We ran r2SCAN+rVV10 on the reaction Mg-O-H* + SiCl4 → Mg-O-SiCl3* + HCl (next cycle's ligand exchange; following O-H* + MgCp2 → O-Mg(C5H5)* + CpH and then O-Mg(C5H5)* + H2O → O-Mg(OH)* + CpH; the grafted Mg is bonded to two O and one OH of the surface) on α-cristobalite SiO2(101) with a single-silanol surface concentration of 4.9 × 10¹⁴ cm⁻² (in-plane supercell area of 1.63 nm²) (remark: the starting surface has a lower form) and found that its d_Si–O (newly formed bond, final state) is 1.58 angstrom and its d_H–O (newly formed bond, final state) is 0.99 angstrom.